DFT results

baddeleyite-type NOTa by DFT-r2SCAN => maximum directional lattice thermal conductivity at room temperature from the Boltzmann transport equation with r2SCAN 25.20 W/(m K)
Al4CO4 (space group Cmc21, orthorhombic), temperature: 300, grain: 55 by DFT-r2SCAN => maximum directional lattice thermal conductivity at room temperature from the Boltzmann transport equation with r2SCAN 59.78 W/(m K), r2SCAN-BTE orientationally averaged lattice thermal conductivity at room temperature in the isotopically pure limit 47.80 W/(m K), 4-phonon to total scattering rate ratio for heat-carrying modes (phonon BTE, r2SCAN, 300 K) 3.2 %, r2SCAN BTE mean free path Λ_50 at 50% thermal conductivity accumulation at room temperature 199.6 nm, aa component of the lattice thermal conductivity tensor at room temperature (BTE with r2SCAN force constants) 59.78 W/(m K), b-axis lattice thermal conductivity at room temperature from the Boltzmann transport equation with r2SCAN 37.08 W/(m K)
AgInTe3Zn (space group Cc, monoclinic), temperature: 300 by r²SCAN+rVV10 => maximum directional lattice thermal conductivity at room temperature from the Boltzmann transport equation with r2SCAN 2.34 W/(m K), r2SCAN-BTE orientationally averaged lattice thermal conductivity at room temperature in the isotopically pure limit 2.15 W/(m K), 4-phonon to total scattering rate ratio for heat-carrying modes (phonon BTE, r2SCAN, 300 K) 24.0 %, r2SCAN BTE mean free path Λ_50 at 50% thermal conductivity accumulation at room temperature 109.9 nm, aa component of the lattice thermal conductivity tensor at room temperature (BTE with r2SCAN force constants) 2.30 W/(m K), b-axis lattice thermal conductivity at room temperature from the Boltzmann transport equation with r2SCAN 2.04 W/(m K)
MgS5Zn4 (space group P3m1, trigonal) by DFT-r2SCAN => maximum directional lattice thermal conductivity at room temperature from the Boltzmann transport equation with r2SCAN 22.96 W/(m K)